Simulation summary

Q: What does r²SCAN+U give for the calcium vanadium oxide CaVO2 [R-3m]?
A: The magnetic moment is 0.00 μ_B/atom.